compound	space group	case	theory	remark	result
CaRh2O4	Pnma	electrons	r2SCAN with spin–orbit coupling	The undoped crystal's own electrons and holes change the coefficient by 10 μV/K or more up to 10¹⁸ per cm³ at 900 K, and the second set's often at heavier doping and lower temperature too. Those values hang on the gap, and on giving electrons and holes the same relaxation time. r2SCAN usually makes a gap too narrow. HSE06 gives these bands a gap of 2.76 eV	thermopower at 600 K for a doping level of 1e+18 cm⁻³ -644 uV/K; thermopower at 600 K for a doping level of 1e+19 cm⁻³ -448 uV/K; thermopower at 600 K for a doping level of 1e+20 cm⁻³ -265 uV/K; thermopower at 600 K for a doping level of 1e+21 cm⁻³ -145 uV/K
alpha-Sn$_2$P$_2$O$_7$	-	free carriers (electrons)	r2SCAN with spin–orbit coupling	-	thermopower at 900 K for a doping level of 1e+18 cm⁻³ -691 uV/K; thermopower at 900 K for a doping level of 1e+19 cm⁻³ -493 uV/K; thermopower at 900 K for a doping level of 1e+20 cm⁻³ -298 uV/K; thermopower at 900 K for a doping level of 1e+21 cm⁻³ -121 uV/K
Ti$_3$Bi$_4$O$_{12}$	I4/mmm	-	r²SCAN	-	per cent change in a-axis length for a unit-cell volume change of 1 per cent 0.20; percentage change in lattice constant c for a volume change of 1% 0.59
B2 RuZr	-	-	r2SCAN with spin–orbit coupling	The undoped crystal's own electrons and holes change the coefficient by 10 μV/K or more up to 10²¹ per cm³ at 300 K, up to 10²¹ at 600 K and up to 10²¹ at 900 K, and the second set's often at heavier doping and lower temperature too. Those values hang on the overlap, and on giving electrons and holes the same relaxation time. HSE06 gives these bands no gap	undoped Seebeck coefficient α at 300 K (scattering rate ∝ DOS) 4 uV/K; undoped Seebeck coefficient α at 600 K (scattering rate ∝ DOS) 10 uV/K; undoped Seebeck coefficient α at 900 K (scattering rate ∝ DOS) 17 uV/K
BaDy2O4	Pnma	-	HSE06	-	optical dielectric constant 3.85; refractive index 1.96; double refraction 0.029; reflectivity below the band gap 0.106; electronic part of the polarisability (α$_{el}$) 12.7 Å³ per formula unit
BaAl2(P2O7)2	P-1	-	r²SCAN	-	most intense Raman peak 1131 cm⁻¹; integrated intensity of the strongest Raman line as a percentage of the total 14; Raman scattering efficiency of the most intense mode 16 ×10⁻⁹ per cm per sr; Raman efficiency (total) 120 ×10⁻⁹ per cm per sr; ⟨ε$_∞$⟩ 2.53
Ba$_3$Ge$_2$N$_2$	P2$_1$/m	-	r²SCAN	-	high-energy cut-off of the phonon spectrum 78 meV
pyrochlore Sc2Si2O7	Fd-3m	-	r²SCAN	-	B 267 GPa